Computed values

compound	space group	case	method	remark	result
ThCr2Si2-type BaRh2As2(101) surface	-	slab thickness = 3.8 Å	PBEsol	-	density of electronic states g(E) within roughly 0.2 eV on either side of the Fermi level 1.180 states/eV per atom
hafnium titanium carbide (Hf2TiC3)	P-3m1	(10-10) surface, slab thickness = 11.1 Å	PBEsol	-	density of electronic states g(E) within roughly 0.2 eV on either side of the Fermi level 0.448 states/eV per atom
orthorhombic PtSi	Pnma	-	PBE	-	density of electronic states g(E) within roughly 0.2 eV on either side of the Fermi level 0.222 states/eV per atom
strontium lanthanum tantalum arsenide (Sr2LaTaAs4)	C2/m	(100) surface, slab thickness = 21.4 Å	vdW-DF2	doubtful	density of electronic states g(E) within roughly 0.2 eV on either side of the Fermi level 0.264 states/eV per atom
δ-TiH2(111) surface	-	slab thickness = 15.3 Å	r2SCAN	-	density of electronic states g(E) within roughly 0.2 eV on either side of the Fermi level 0.610 states/eV per atom
In	-	(110)-oriented film, ~13 Å thick, outermost In replaced by Ta	LDA	-	density of electronic states g(E) within roughly 0.2 eV on either side of the Fermi level 1.680 states/eV per atom
intermetallic ThCd3	-	(0001)-oriented film, roughly 10 angstroms thick	PBEsol+SOC	-	density of electronic states g(E) within roughly 0.2 eV on either side of the Fermi level 0.711 states/eV per atom
intermetallic CoAl3(11-20) surface	R-3m	slab thickness = 8.4 Å	PBEsol	-	density of electronic states g(E) within roughly 0.2 eV on either side of the Fermi level 0.699 states/eV per atom; spin polarization around the Fermi energy -34.43 %; maximum atom-resolved spin moment 1.067 Bohr magnetons
ZrGeSb	P4/nmm	(100) surface, 5.7 Å film	PBE	doubtful	density of electronic states g(E) within roughly 0.2 eV on either side of the Fermi level 0.681 states/eV per atom
fluorite-type CoSi2	Fm-3m	(111) surface, 9.2 Å film	PBEsol	-	density of electronic states g(E) within roughly 0.2 eV on either side of the Fermi level 0.687 states/eV per atom
1T-FeCl2	-	two-dimensional crystal, 1-layer-thick film	PW91	-	density of electronic states g(E) within roughly 0.2 eV on either side of the Fermi level 0.761 states/eV per atom; spin polarization around the Fermi energy -100 %; maximum atom-resolved spin moment 3.531 Bohr magnetons
tungsten molybdenum silicide (WMoSi4)	Cmmm	(010) surface, slab thickness = 7.9 Å	AM05	-	density of electronic states g(E) within roughly 0.2 eV on either side of the Fermi level 0.503 states/eV per atom
molybdenum vanadium sulfide (MoVS4)	Pmma	two-dimensional crystal, 3 ML	r2SCAN	-	density of electronic states g(E) within roughly 0.2 eV on either side of the Fermi level 0.493 states/eV per atom
GaBSb2(11-20) surface	P3m1	slab thickness = 6.0 Å	PBE+D3	doubtful	density of electronic states g(E) within roughly 0.2 eV on either side of the Fermi level 0.204 states/eV per atom
RuPt	P-6m2	(11-20) surface, 9.6 Å film	PBEsol	-	density of electronic states g(E) within roughly 0.2 eV on either side of the Fermi level 1.488 states/eV per atom
iron nickel boride (FeNiB2)	-	(010)-oriented film, thickness ≈ 7 Å, indices referred to the ordered cell	PBE	-	density of electronic states g(E) within roughly 0.2 eV on either side of the Fermi level 0.546 states/eV per atom; spin polarization around the Fermi energy -16.07 %; maximum atom-resolved spin moment 2.180 Bohr magnetons
TiSiGe	F222	-	PW91	-	density of electronic states g(E) within roughly 0.2 eV on either side of the Fermi level 0.365 states/eV per atom
indium telluride (In2Te3)	R-3m	two-dimensional crystal, 1-layer-thick film	PBE+D4	-	density of electronic states g(E) within roughly 0.2 eV on either side of the Fermi level 0.397 states/eV per atom
B2 ScAg	Pm-3m	(110) surface, 7.3 Å film	PBE	-	density of electronic states g(E) within roughly 0.2 eV on either side of the Fermi level 1.246 states/eV per atom
intermetallic CoSn2(101) surface	I4/mcm	slab thickness = 4.1 Å	PBE	-	density of electronic states g(E) within roughly 0.2 eV on either side of the Fermi level 1.025 states/eV per atom
VGe2Sb(11-20) surface	R3m	slab thickness = 5.5 Å	PBE	-	density of electronic states g(E) within roughly 0.2 eV on either side of the Fermi level 0.498 states/eV per atom
tantalum tungsten carbide (TaWC2)	C2/m	(010) surface, slab thickness = 7.8 Å	PBE	-	density of electronic states g(E) within roughly 0.2 eV on either side of the Fermi level 0.443 states/eV per atom
NbWTe4	Cm	sheet, 1 layer	r²SCAN+rVV10	-	density of electronic states g(E) within roughly 0.2 eV on either side of the Fermi level 0.575 states/eV per atom
intermetallic CoMn	Pm-3m	-	PBE	-	density of electronic states g(E) within roughly 0.2 eV on either side of the Fermi level 0.861 states/eV per atom; average electron speed at the Fermi level 3.038 10⁵ m/s; spin polarization around the Fermi energy 81.07 %; maximum atom-resolved spin moment 2.669 Bohr magnetons
niobium titanium nitride (Nb4TiN5)	I4/mmm	-	r2SCAN	-	density of electronic states g(E) within roughly 0.2 eV on either side of the Fermi level 0.431 states/eV per atom
zirconium tungsten titanium selenide (Zr2WTiSe8)	C2/m	two-dimensional crystal, 2 ML	LDA	doubtful	density of electronic states g(E) within roughly 0.2 eV on either side of the Fermi level 0.477 states/eV per atom
L1₀-ordered AuAg(101) surface	-	slab thickness = 9.6 Å	PBEsol	-	density of electronic states g(E) within roughly 0.2 eV on either side of the Fermi level 0.305 states/eV per atom
lithium nickel phosphide (LiNiP)	-	(100)-oriented film, film thickness ~8 Å, plane indexed on the ordered lattice, Cd replacing the outermost Li atoms	PBEsol	-	density of electronic states g(E) within roughly 0.2 eV on either side of the Fermi level 0.648 states/eV per atom
intermetallic Y3Au2(100) surface	P4/mbm	slab thickness = 8.0 Å	PBEsol	-	density of electronic states g(E) within roughly 0.2 eV on either side of the Fermi level 1.152 states/eV per atom
vanadium titanium oxide (VTiO4)	Cmmm	(100) surface, slab thickness = 9.8 Å	PBE	-	density of electronic states g(E) within roughly 0.2 eV on either side of the Fermi level 0.332 states/eV per atom; spin polarization around the Fermi energy 97.37 %; maximum atom-resolved spin moment 0.995 Bohr magnetons
intermetallic Al2Ni(11-20) surface	P-3m1	slab thickness = 9.7 Å	PBEsol	doubtful: the k-mesh, or the interpolation on it, may be too coarse	density of electronic states g(E) within roughly 0.2 eV on either side of the Fermi level 0.556 states/eV per atom
hcp Ag(11-20) surface	-	slab thickness = 8.8 Å	WC	doubtful	density of electronic states g(E) within roughly 0.2 eV on either side of the Fermi level 0.206 states/eV per atom